DFT results

hexagonal barium nickelate (space group P63mc, No. 186), +1.6% uniaxial strain along [1-100] by MVS => computed direct band gap 1.341 eV
lonsdaleite silicon, +1.5% biaxial strain in the (0001) plane by HSE06 => computed direct band gap 1.438 eV; vs experiment: unstrained Si (Fd-3m): smallest direct gap 3.4 eV (298 K, at Γ)
tetragonal AsGa6P5 (space group P-4m2, No. 115) by HSE06 => computed direct band gap 2.217 eV
SC16 aluminum arsenide by HSE06 => computed direct band gap 1.018 eV; vs experiment: AlAs (F-43m): smallest direct gap 3.02 eV (298 K, at zone centre)
cubic Ba4O12PbZr3 (space group Im-3m, No. 229), +1.6% uniaxial strain along [111], other dimensions held by PBEsol => computed direct band gap 2.250 eV
monoclinic Mg2Nb2O7 (space group C2/m, No. 12) by HSE06 => computed direct band gap 5.277 eV
monoclinic ordered Ta0.5Nb0.5As2 (space group Cm, No. 8), +3% uniaxial strain along [001] by HISS+SOC (remark: doubtful: the gap is so narrow that the bands may be crossed or inverted) => computed direct band gap 0.295 eV
tetragonal Al2BInN4 (space group P-42m, No. 111), at 10 GPa by HSE06 => computed direct band gap 3.580 eV